Simulation summary

Task: estimate the r²SCAN result for the V-Cu compound VCu in P2₁/m (spin polarisation off).
Answer: enthalpy of formation 0.01 eV per atom